Computed values

With GGA-PBEsol, we obtain for monoclinic LiNa₃Ge₈N₁₂ (No. 8) a mean distance from Li to its 4 nearest neighbours of 2.238 Å and a mean distance from Na to its 4 nearest neighbours of 2.380 Å. With GGA-PBE, we obtain for Na2Li2B2O5 (P1) a mean distance from Li to its 4 nearest neighbours of 2.083 Å.